Simulation summary

gas-phase reaction SiH2(CH3)2 → SiH(CH3)2 + H
functional: r²SCAN+rVV10//PBE0-D3(BJ)
remark: not checked against measurements
ΔH_rxn at 298 K: 372.6 kJ/mol

amorphous indium gallium oxide with an atomic In:Ga ratio of 1:2, O atom (bonded to 3 Ga; 3.08 Å from the defect) at an O vacancy (charge +2; the missing O was bonded to 1 In and 2 Ga; nearest metals Ga at 1.8 Å, Ga at 2.2 Å, In at 2.7 Å, Ga at 3.5 Å and Ga at 3.5 Å)
functional: r²SCAN
remark: not checked against measurements; a learned potential made the glass; includes a lasting rearrangement of the glass; without the cell's charged background, about 0.2 eV higher per unit of positive charge; with the core hole its sign may differ
initial-state oxygen 1s core-electron binding energy minus its mean value in the film without defects: -0.39 eV
O 1s binding energy shift without final-state effects, relative to the same atom in the absence of the defect: -0.34 eV

(3-dimethylaminopropyl)dimethylindium adsorbed on bare Cu(111), not dissociated, surface concentration 1.14E14 cm-2
functional: r²SCAN+rVV10
remark: partly dissociated, with a bond stretched by over 18%; at best metastable, as a reacted form is lower in r2SCAN+rVV10
distortion energy of the surface on adsorption: 0.15 eV
adsorbate strain energy (distortion/interaction analysis): 1.47 eV
interaction energy (E_int) of the distorted fragments, adsorbate and surface: -2.95 eV
nonlocal correlation contribution to the adsorption energy (dispersion): -0.96 eV

Ru(0001) (clean surface), tetrakis(dimethylamido)titanium adsorbed on a full inhibitor layer of butanethiol (bound by BuSH → C4H9S* + ½ H2; 5.7 per nm²), less one molecule per cell,, 1.57 nm² supercell, gas pressure 10 Pa
functional: transition-state theory on rev-vdW-DF2//r²SCAN+rVV10
remark: not checked against measurements; with estimated vibrations
log10 of the equilibrium fractional coverage of the molecular (non-dissociated) precursor state at 250 °C, ignoring its reactions: -10.4

β-Si3N4, interstitial oxygen atom, charge +1, spin 1/2, about C1 symmetry, nucleus: N with 3 Si at 1.75 Å, 2.72 Å from the atom with the most spin
functional: HSE06
p contribution to the site's PAW-sphere spin magnetisation: 0.046 electrons

isolated slab with 12 metal-atom layers built from bulk Fm-3m HfO2 in the (110) orientation, bare slab, symmetry preserved
functional: r²SCAN on r²SCAN+rVV10 geometries
remark: not checked against measurements
bulk energy of the parent phase with respect to monoclinic P21/c bulk: 233.2 meV per cation

gaseous SnHCl, name: chlorohydridotin
functional: r²SCAN-D4//ωB97X-D3(BJ)
remark: not checked against measurements
IP_vert: 9.12 eV
adiabatic ionization potential with rearrangement of the cation: 8.60 eV
vertical EA: 1.38 eV
adiabatic electron affinity: 1.53 eV
anion VDE: 1.59 eV

freestanding ZrO2 membrane with (100) faces and 6 cation layers, derived from the polar oIII polymorph (Pca2_1), c as the polar axis, uptake of 2 H2O per surface in a 26 Å² cell
functional: one-shot HSE06 on r²SCAN+rVV10 orbitals and geometries
remark: not checked against measurements; sensitive to the arrangement of H
ionisation potential shift relative to the clean slab (measured from the bulk valence band maximum, averaged over the two faces): -1.49 eV

gas-phase dissociation c-C3F6O⁻ (rearranged) → C3F5O (SMILES FC(F)(F)[C]1OC1(F)F) + F⁻, parent molecule: hexafluoropropylene oxide
functional: ωB97M-V//ωB97X-D3(BJ)
remark: not checked against measurements
E_diss at 0 K: 3.52 eV

CH3CH2CH2 adsorbed on the Rh(211) surface
functional: rev-vdW-DF2
remark: this method missed its lab check
formation energy ΔE_f with respect to gaseous CH4 and H2: 1.11 eV

hydroxylated α-Al2O3(0001) slab bearing 15.3 bridging OH per square nanometer of surface, band of the O-H stretch of OH bonded to two Al (the higher in wavenumber of 2 such; 3 modes per cell) at the reacting site before the step O-H* + SiMe2(NMe2)2 → O-SiMe2(NMe2)* + HNMe2, 1.4 nm² supercell
functional: r²SCAN+rVV10
remark: not checked against measurements
IR intensity per cell with the field normal to the surface: 37 km/mol

clean (10-10) surface of wurtzite ZnO, Hf atom (in C6H18HfN3; bonded to 3 N, and to 2 O of the surface) of the adsorbed product of the step Hf(NMe2)4 → Hf(NMe2)3* + NMe2*, θ = 0.75 nm⁻²
functional: r²SCAN+rVV10
remark: the product may have lower forms
min. Hf-N bond distance: 2.04 Å
Hf-N bond length (max): 2.23 Å
shortest adsorbate–surface Hf–O distance: 2.03 Å
maximum Hf–O bond distance to the substrate: 2.11 Å
height z (z = 0 at the top heavy atom of the adsorbate-free surface): 1.6 Å

gas-phase DEA channel WCl3(OH) + e⁻ → WCl3 + OH⁻
functional: CCSD(T)//ωB97X-D3(BJ)
remark: not checked against measurements
thermodynamic threshold energy at 0 K: 2.34 eV

CoYGe2 in No. 63, r²SCAN geometry, c < a < b setting
functional: HSE06
ballistic-limit conductance per cross-sectional area, current crossing the (001) plane: 0.704 ×10¹⁵ S/m²
ballistic-limit conductance per cross-sectional area, current crossing the (100) plane: 0.592 ×10¹⁵ S/m²
ballistic-limit conductance per cross-sectional area, current crossing the (010) plane: 0.292 ×10¹⁵ S/m²
ballistic-limit conductance per cross-sectional area, current crossing the (110) plane: 0.582 ×10¹⁵ S/m²
ballistic-limit conductance per cross-sectional area, current crossing the (101) plane: 0.647 ×10¹⁵ S/m²
ballistic-limit conductance per cross-sectional area, current crossing the (011) plane: 0.687 ×10¹⁵ S/m²

the gas-phase dissociative electron attachment e⁻ + CF3CN → CF3 + CN⁻, parent molecule: trifluoroacetonitrile
functional: B2GP-PLYP-D3(BJ)//ωB97X-D3(BJ)
remark: not checked against measurements
thermodynamic threshold energy at 0 K: 0.92 eV

cubic GaSb, phosphorus-for-antimony substitution, charge-neutral
functional: HSE06
nearest-neighbor P–Ga distance (4 Ga atoms): 2.45 Å
P–Ga stretching force constant for the 4 nearest Ga neighbors: 4.6 eV/Å²

the aqueous equilibrium [Zn(H2O)6]²⁺ + HPO4²⁻ ⇌ [Zn(HPO4)(H2O)5] + H2O, ligand, in any protonation state: phosphate
functional: ωB97M-V/SMD//B3LYP-D4 with 12 explicit outer waters plus a DLPNO-CCSD(T) correction found without them
remark: the same calculation in ωB97M-V/SMD missed its lab check; the method's mean absolute error on like measurements is 2.3 log units
log10 of the association constant at 25 °C: 5.7

intermediate species in the vapor-phase oxidative addition Ir(CH2CHCH2)(CO)2 + H2 → IrH2(CH2CHCH2)(CO)2, singlet, both breaking and forming bonds present
functional: ωB97M-V//ωB97X-D3(BJ)
remark: not checked against measurements
H_rel (298 K, separated reactants as zero): 19.4 kJ/mol

wz-CoO(0001) with 5.7 bridging OH nm⁻², as a model of the native oxide on cobalt, reaction OH* + H2 → H* + H2O, 1.40 nm² supercell, gas pressure 10 Pa
functional: transition-state theory on optB88-vdW//r²SCAN+rVV10
remark: r2SCAN+rVV10 missed its lab check on barriers; this method nearly closes the oxide's gap; with estimated vibrations
base-10 logarithm of the per-site net rate in s⁻¹ at 150 °C, assuming no competing reactions: -6.8
base-10 logarithm of the per-site net rate in s⁻¹ at 250 °C, assuming no competing reactions: -4.3
base-10 logarithm of the per-site net rate in s⁻¹ at 350 °C, assuming no competing reactions: -2.7
base-10 logarithm of the per-site net rate in s⁻¹ at 450 °C, assuming no competing reactions: -1.5

FSG (SiOF) with 7 at.% F (modeled as Si36F8O68), one Ne atom, most stable location in one simulation box, center-to-nearest-atom distance in undisturbed glass: 2.92 Å, shortest contact: Ne···O 2.94 Å
functional: PBE0-D3(BJ) on r²SCAN+rVV10 geometries
remark: not checked against measurements; the glass is a bond-switching model
solution energy E_sol (gas-phase reference, negative = bound): -0.06 eV

an isolated pair of neutral N and Pb atoms, lowest electronic state found, relative to the separate atoms
functional: scalar-relativistic LDA
remark: not checked against measurements; lacks spin-orbit coupling, which matters here
pair potential V(r) at r = 1.4 Å: 5.625 eV
pair potential V(r) at r = 1.5 Å: 1.273 eV
pair potential V(r) at r = 1.6 Å: -1.313 eV
pair potential V(r) at r = 1.8 Å: -3.436 eV
pair potential V(r) at r = 2 Å: -3.579 eV

gas-phase ion-pair formation e⁻ + AuMe3 → AuMe2⁻ + CH3⁺ + e⁻
functional: B2GP-PLYP-D3(BJ)//ωB97X-D3(BJ)
remark: not checked against measurements
thermodynamic threshold energy at 0 K: 8.83 eV

the gas-phase reaction GeMe3(NEt2) → GeMe3 + NEt2
functional: CCSD(T)//PBE0-D3(BJ)
remark: not checked against measurements
bond-breaking enthalpy at 298 K: 319.8 kJ/mol

V_O near the m-HfO2(001)/a-SiO2 interface, 0.5 Å into the monoclinic HfO2 from interface 2, at a site bonded to 2 Hf + 1 Si
functional: HSE06
remark: one site in one model; this method missed its lab check
optical charge-transition level (0 → -1) above E_V of m-HfO2: 5.97 eV
energy gained by relaxing the defect in charge state -1 from the geometry of charge state 0: 0.78 eV
optical charge-transition level (-1 → 0) above E_V of m-HfO2: 4.01 eV
energy gained by relaxing the defect in charge state 0 from the geometry of charge state -1: 1.18 eV
mass-weighted distortion ΔQ (0/-1): 4.9 amu^½ Å

w-Al0.75Sc0.25N:Ga with Ga at 16.7% of cation sites, (0001) epitaxial film, -1% biaxial strain, alloy modeled by one Al28Sc12Ga8N48 SQS
functional: r²SCAN
remark: not checked against measurements
longitudinal acoustic velocity along c (open circuit): 9.01 km/s

hydrogen interstitial (H_i) in amorphous Ga-Zn oxide with Ga:Zn = 1:2, 156-atom cell, configuration 7, Fermi energy at the conduction band edge, ½H2 reference
functional: HSE06
remark: a learned potential made the glass; the activation energy is too high, to judge by measurements
ΔE_f(min) + ΔE_m(long-range) for charge state +1: 0.50 eV

an O vacancy with added NH near the interface of amorphous Al2O3 on bixbyite In2O3(001), 0.1 Å into the amorphous Al2O3 from interface 1
functional: HSE06
remark: one site in one model; a nearby site is lower; a lower state of another sort isn't counted; a lower structure may be missing; not checked against measurements
binding energy of NH at the defect relative to a free NH radical (positive if bound), same charge +2 before and after: 0.37 eV
binding energy (positive if bound) relative to a free NH radical (Fermi level at the VBM of bixbyite In2O3): 0.37 eV
binding energy (positive if bound) relative to a free NH radical (Fermi level at mid-gap of bixbyite In2O3): 1.36 eV
binding energy (positive if bound) relative to a free NH radical (Fermi level at the CBM of bixbyite In2O3): 3.96 eV

the aqueous cleavage of the Si-O bond of Si(OH)3-OTi(OH)3 (a cluster model of a silicate of Ti) by HF with H3O⁺, 3 further explicit waters, etchant at 1 mol/L, its parts already together, associative path
functional: LC-ωPBE-D3(BJ)/SMD//B3LYP-D4
remark: this method missed its lab check; the metal has fewer neighbors than in many solids, so may react far more easily than its film; the metal may hold too few waters; forms with a further bridge, which can be much lower, were left out
maximum Gibbs energy rise from the reactants or any minimum to a later transition state at 25 °C: 46.4 kJ/mol
log10(k_Eyring/s⁻¹) per bond at 25 °C with 1 mol/L pre-associated etchant: 4.7

a free-standing (111) film of 8 cation layers cut from polar orthorhombic (Pca21) Hf0.5Zr0.5O2, polar axis c, Hf and Zr in alternate planes, in-plane lattice relaxed, with areas as cut, bare
functional: r²SCAN+rVV10
remark: not checked against measurements
average cation Bader charge in cation layer 7 (counted from the positive polar surface): 2.68 e
average cation Bader charge in cation layer 8 (counted from the positive polar surface): 2.64 e

SiBr3I adsorbate on NbSi2(10-12), Si-terminated
functional: r²SCAN+rVV10//rev-vdW-DF2
remark: the same calculation in rev-vdW-DF2 missed its lab check on binding energies
harmonic Gibbs free energy of adsorption at 10 Pa and 200 °C: 0.67 eV
harmonic Gibbs free energy of adsorption at 10 Pa and 300 °C: 0.93 eV
harmonic Gibbs free energy of adsorption at 10 Pa and 400 °C: 1.19 eV

gaseous Ta(NEt2)2, name: bis(diethylamido)tantalum
functional: ωB97M-V//ωB97X-D3(BJ)
remark: not checked against measurements; a ground state's spin is unsure
adiabatic electron affinity: 0.09 eV
anion VDE: 0.23 eV

reaction AlCpI2* → AlI2* + (Cp)* on Al/Co-terminated CoAl(110)
functional: harmonic transition-state theory on RPBE//rev-vdW-DF2
remark: a bond is so stretched that an adsorbate may be little more than its pieces; the barrier may be far too high, as the path may not begin at the reactant's lowest pose; only an estimate, as no saddle converged
log₁₀(k_−1/s⁻¹), reverse step, per site with θ = 1 for each reacting adsorbate, T = 300 °C: 10.1